Calculated properties

Task: estimate the r2SCAN result for AuRu4Zr5 in P4/mmm, No. 123.
Answer: calculated fundamental gap including spin–orbit effects 0.00 eV

Q: What does r2SCAN give for Li2UTi2Se6 in C2/m?
A: The calculated fundamental gap including spin–orbit effects is 0.00 eV.

Task: estimate the r2SCAN result for Mg2TaRh5B2 in P4/mbm.
Answer: calculated fundamental gap including spin–orbit effects 0.00 eV

Q: What does r2SCAN give for Pd2Am in Fd-3m, No. 227?
A: The calculated fundamental gap including spin–orbit effects is 0.00 eV.

Task: estimate the r2SCAN result for Y3Au2Zn3 in Cmcm.
Answer: calculated fundamental gap including spin–orbit effects 0.00 eV

Q: What does HSE06 give for Ta12BaS16 in Cm, No. 8?
A: The calculated fundamental gap including spin–orbit effects is 0.00 eV.

Task: estimate the r2SCAN result for Zn2PtMgBa in Imm2, No. 44.
Answer: calculated fundamental gap including spin–orbit effects 0.00 eV

Task: estimate the HSE06 result for SnY2Te in I41/amd, No. 141.
Answer: calculated fundamental gap including spin–orbit effects 0.00 eV

Q: What does r2SCAN give for Hf4InN3 in P63/mmc, No. 194?
A: The calculated fundamental gap including spin–orbit effects is 0.00 eV.

Task: estimate the r2SCAN result for Pt2RhSc in P4/mmm, No. 123.
Answer: calculated fundamental gap including spin–orbit effects 0.00 eV

Q: What does r2SCAN give for SrAu2 in P6/mmm?
A: The calculated fundamental gap including spin–orbit effects is 0.00 eV.

Task: estimate the r2SCAN result for PtPd6Mg3 in P21/m, No. 11.
Answer: calculated fundamental gap including spin–orbit effects 0.00 eV

Task: estimate the r2SCAN result for BiZn4Au5 in P4/mmm, No. 123.
Answer: calculated fundamental gap including spin–orbit effects 0.00 eV

Q: What does r2SCAN give for Co2NiPtN in P4/mmm?
A: The calculated fundamental gap including spin–orbit effects is 0.00 eV.

Task: estimate the r2SCAN result for AuTaS2 in P63/mmc.
Answer: calculated fundamental gap including spin–orbit effects 0.00 eV

Task: estimate the HSE06 result for Y6Si2Te3Se in C2/m, No. 12.
Answer: calculated fundamental gap including spin–orbit effects 0.00 eV